C20H17ClN2O4 (P1, triclinic), at 1.5 GPa by HSE06+D3(BJ) -> calculated minimum direct energy gap 3.992 eV
Ruddlesden-Popper ZrBa2O4 (I4/mmm, tetragonal), +3% uniaxial strain along [001] by HSEsol -> calculated minimum direct energy gap 4.857 eV, median energy of optical excitations 9.850 eV
NbZrC2 (P4/mmm, tetragonal) by LDA -> atomic volume 11.6 Å^3/atom
Sn3S2SeTe3 (R3, rhombohedral) by LDA -> density of states within about 0.2 eV of the Fermi energy 0.319 states/eV per atom